Computed values

| Crystal | Space group | Case | Functional | Remark | Result |
|---|---|---|---|---|---|
| monoclinic GaScN2 | Cm | in the GaAlN2 lattice | DFT-PBE | - | average distance from each atom to its closest neighbor 1.905 Å; average distance from the Sc site to its 4 nearest neighbors 1.999 Å |
| trigonal YCd2Si2 | P-3m1 | - | PET-OMat-S (machine-learned potential) | without LO-TO splitting | highest-frequency Γ mode without LO–TO splitting 272 1/cm |
| monoclinic In3Ga3S2Se4 | Cm | uniaxial strain ε = -3% along [100] | r2SCAN+D3(BJ) | - | electron effective mass m* 0.15 m0 |
| Ge2Si | P3m1 | - | DFT-PBEsol | - | bulk modulus B 72 GPa |
| cubic RbCdCl3 | Pm-3m | - | DFT-PBE | - | bulk modulus B 31 GPa |
| HfSSe | P3m1 | +1% biaxial strain in the (0001) plane | MACE-MPA-0+D3(BJ) (machine-learned potential) | - | atomic volume 23.1 A^3/atom |
| orthorhombic HfZr2SiO8 | Amm2 | - | MACE-MPA-0 (machine-learned potential) | - | heat of formation -3.17 eV atom⁻¹ |
| tetragonal Sn5SeTe4 | I4/mmm | in the Pb5SeTe4 lattice | DFT-PBEsol | - | average distance from each atom to its closest neighbor 3.136 Å; average distance from the Sn site to its 6 nearest neighbors 3.191 Å |
| wurtzite CuI | P63mc | uniaxial strain ε = +1% along [0001] | DFT-PBE | - | E(ε) − E(0) 0.460 meV per atom; uniaxial stress σ (positive in tension) 0.598 GPa |
| orthorhombic Ag4Mn2O5 | Fddd | - | PBE+U | - | largest atomic spin magnetic moment 3.860 Bohr magnetons |
| cubic Ni3Ag | Fm-3m | - | DFT-PBEsol | - | electronic density of states near the Fermi level (within about 0.2 eV) 1.634 states/eV per atom; Fermi-surface average of vF 1.771 10⁵ m/s; spin polarization around the Fermi energy -76.88 %; largest atomic spin magnetic moment 0.634 Bohr magnetons |
| monoclinic Ga2AlSbAs2 | Cm | biaxial ε∥ = +2%, (001) plane | HSE06@PBE | - | computed minimum direct band gap 1.076 eV |